Calculated properties

- V_O near the interface of orthorhombic HfO₂ with its (100) face on amorphous SiO₂, 2.1 Å deep in the a-SiO₂ layer measured from interface 2, bonded to 2 Si: r2SCAN meta-GGA (remark: one site in one model; one charge is only metastable; the same calculation in HSE06 missed its lab check) (+1/0) charge transition level above the VBM of orthorhombic HfO₂ -0.09 eV